Computed values

Crystal; System; Method; Mean silicon-nitrogen bond length to the surface before the kick [Å]; q(Si) of the kicked atom (Bader partitioning, before recoil) [e]; pre-recoil average Bader net charge of the nitrogen atoms bonded to it [e]
reconstructed bare β-Si₃N₄(0001); recoil ejection of Si from the surface, recoil of an Si lying 0.66 Å below the topmost atom (3 Si-N bonds to the surface) at 25° to the outward normal, random open azimuth, 1.50 nm² supercell at 0 K; r2SCAN; 1.70; 2.90; -2.22